{"compound": "Cu2InBS4", "space_group": "I-4", "method": "LDA", "enthalpy of mixing ΔH_mix from the I-42d end members CuInS2 and CuBS2 [meV atom⁻¹]": 29.31}